| crystal | space group | system | functional | calculated band-gap energy [eV] |
|---|---|---|---|---|
| Zr4O2SbS | P-6m2, No. 187 | +0.75% shear strain between [0001] and [1-100] | HSE06 | 0.00 |
| LaAu2CdGa2 | P-3m1 | -1.5% uniaxial strain along [0001] | r2SCAN | 0.00 |